DFT results

Calculations on Ir2AsP3 [P21] (reaction: uptake_O2) with the RPA on a reaction (on r2SCAN's orbitals) yield an energy given off on taking up O2 by the RPA of 4.97 eV per molecule.